DFT results

crystal; system; theory; mean Co–OH(alcohol) bond length [Å]; mean coordination bond length ⟨Co–N(amine)⟩ [Å]; mean bond length ⟨Co–Ow⟩ [Å]; hydrogen-bond number NHB (donor: solute, acceptor: outer waters); number of hydrogen bonds donated to the solute by outer-shell water molecules
[Co(C₆H₁₅NO₃)(H₂O)₂]²⁺(aq); "octahedral, quartet, ligand bound by 3 alcohol OH and 1 amine N, protonated at coordinated alcohol O ×3; ligand, in any protonation state: triethanolamine"; B3LYP-D4/C-PCM with 12 explicit outer waters; 2.115; 2.204; 2.147; 7; 2